First-principles data

Crystal & Case & Method & Remark & Result \\
\hline
amorphous HfO$_2$ with 6.7 × 10¹⁴ F atoms/cm² & full inhibitor layer of butanethiol (bound by BuSH + F* → C4H9S* + HF), supercell area 1.19 nm², surface density 4.2 molecules per nm² & r²SCAN+rVV10 & one patch of a glass that a learned potential made; sensitive to the site; the full layer is unfavourable at 200 °C and 100 Pa; the slab has a lower form; this layer may not form & highest occupied level of the slab (relative to vacuum) -5.30 eV; lowest unoccupied level of the slab (relative to vacuum) -2.08 eV \\
monoclinic zirconium dioxide & W on the Zr site ($\mathrm{W_{Zr}}$), charge state +2 & r²SCAN & such values missed their lab check, which had only other elements & initial-state Zr 3d binding-energy shift from the perfect crystal (one atom 3.4 Å from the defect's centre) 0.45 eV; initial-state Zr 3d binding-energy shift from the perfect crystal (mean over 2 atoms 3.5 Å from the defect's centre, the 3rd highest in value of 3 sorts there) 0.30 eV; initial-state Zr 3d binding-energy shift from the perfect crystal (one atom 3.5 Å from the defect's centre, the 2nd highest in value of 3 sorts there) 0.35 eV; initial-state Zr 3d binding-energy shift from the perfect crystal (mean over 2 atoms 3.5 Å from the defect's centre, the highest in value of 3 sorts there) 0.42 eV; initial-state Zr 3d binding-energy shift from the perfect crystal (one atom 3.6 Å from the defect's centre) 0.35 eV; initial-state Zr 3d binding-energy shift from the perfect crystal (one atom 4.0 Å from the defect's centre) 0.50 eV \\
Si–Si bond oxidation by H$_2$O$_2$ in water (SiH$_2$(OH)-Si(SiH$_3$)(GeH$_3$)$_2$ cluster model of SiGe) & multistep oxidation in 1 M etchant with 3 extra explicit solvent waters & LC-ωPBE-D3(BJ)/SMD//B3LYP-D4 & this method missed its lab check & Gibbs energy of the reactant complex relative to the separated reactants (25 °C) 27.0 kJ/mol; Gibbs energy of the first intermediate relative to the separated reactants (adduct, 25 °C) 77.9 kJ/mol; Gibbs energy of the second intermediate relative to the separated reactants (adduct, 25 °C) 42.7 kJ/mol; Gibbs energy of the third transition state relative to the separated reactants (Si-O forms, Si-Si breaks, O-O breaks and H transfer, 25 °C) 109.8 kJ/mol; Gibbs energy of the product complex relative to the separated reactants (25 °C) -468.8 kJ/mol \\
amorphous InGaZnO_x (In/Ga/Zn molar ratio 1/2/1) & Ga atom (bonded to 4 O at 1.79 to 1.89 Å), quenched sample no. 3, free of defects & HSE06 on r²SCAN geometries & such values missed their lab check; a learned potential made the glass & quadrupole coupling C_Q of ⁷¹Ga 20.1 MHz \\